r²SCAN+rVV10 with HSE06 band edges gives a film of Al(111) on rhombohedral trifluoride-type AlF3(10−10) an Ec − EF at the interface of 1.82 eV.

r²SCAN+rVV10 with HSE06 band edges gives Cmcm SrSn(001) on P212121 Rb2S5(001) (remark: this method failed a lab check: a barrier's change between two metals on one substrate) an Ec − EF at the interface of 0.96 eV and an EF − Ev at the interface of 1.80 eV.

r²SCAN with HSE06 band edges gives MoN deposited on H-terminated diamond(110) (remark: this method failed its lab check) an Ec − EF at the interface of 4.88 eV and an EF − Ev at the interface of 0.42 eV.

r²SCAN+rVV10 with HSE06 band edges predicts that Fe(110) deposited on NbFeSb(110) (remark: this method failed a lab check: a barrier's change between two metals on one substrate) has an Ec − EF at the interface of 0.53 eV and an EF − Ev at the interface of 0.73 eV.

r²SCAN+rVV10 with HSE06 band edges gives I4/mmm NbGa3(001) on Pa-3 FeS2(100) (remark: this method failed a lab check: a barrier's change between two metals on one substrate) an Ec − EF at the interface of 0.66 eV and an EF − Ev at the interface of 1.58 eV.

hybrid DFT (HSE06) predicts that the C54-TiSi2(311) ∥ Si(111) interface (remark: an idealized interface; the same calculation in r2SCAN failed its lab check) has an n-type Schottky barrier height of 0.42 eV and a Schottky barrier height to p-type material, φBp of 0.73 eV.

r²SCAN with HSE06 band edges gives CaSi deposited on Si(110), with segregated H (remark: this method failed its lab check) an Ec − EF at the interface of 0.59 eV and an EF − Ev at the interface of 0.53 eV.

r²SCAN+rVV10 with HSE06 band edges predicts that Pm-3m TiRu(110) on F-43m InP(110) (remark: this method failed a lab check: a barrier's change between two metals on one substrate) has an Ec − EF at the interface of -0.03 eV and an EF − Ev at the interface of 1.41 eV.

r²SCAN with HSE06 band edges predicts that Mo2B on 4H-SiC(0001) (remark: this method failed its lab check) has an Ec − EF at the interface of 1.17 eV and an EF − Ev at the interface of 1.97 eV.

r²SCAN with HSE06 band edges predicts that Hf2Pd deposited on 4H-SiC(000-1) (remark: this method failed its lab check) has an Ec − EF at the interface of 0.67 eV and an EF − Ev at the interface of 2.46 eV.

r²SCAN with HSE06 band edges predicts that NiSi deposited on GaN(10-10) (remark: this method failed its lab check) has an Ec − EF at the interface of 0.15 eV and an EF − Ev at the interface of 3.00 eV.

r²SCAN+rVV10 with HSE06 band edges gives C2/c Pd5B2(100) on P-4m2 Ga2AsP(100) [zincblende (110)] (remark: this method failed a lab check: a barrier's change between two metals on one substrate) an Ec − EF at the interface of 1.14 eV and an EF − Ev at the interface of 0.62 eV.

r²SCAN+rVV10 with HSE06 band edges gives AuSn(10-10) deposited on As2S3(010) (remark: this method failed a lab check: a barrier's change between two metals on one substrate) an Ec − EF at the interface of 0.88 eV and an EF − Ev at the interface of 1.83 eV.

r²SCAN+rVV10 with HSE06 band edges predicts that Fm-3m ScSe(100) on P42/nmc ZrO2(001) (remark: this method failed a lab check: a barrier's change between two metals on one substrate) has an Ec − EF at the interface of 0.82 eV and an EF − Ev at the interface of 4.87 eV.

r²SCAN with HSE06 band edges gives TaAl3 deposited on 4H-SiC(000-1) (remark: this method failed its lab check) an Ec − EF at the interface of 2.14 eV and an EF − Ev at the interface of 0.99 eV.

r²SCAN+rVV10 with HSE06 band edges predicts that LiPb(10-11) deposited on BP(110) (remark: this method failed a lab check: a barrier's change between two metals on one substrate) has an Ec − EF at the interface of 1.03 eV and an EF − Ev at the interface of 0.92 eV.